{"compound": "triclinic ZrF4·3H2O", "space_group": "#2", "method": "BSE on r2SCAN", "F K-edge linear dichroism [Mb]": 1.80, "BSE core-exciton binding energy of the first F K-edge peak [eV]": 3.8}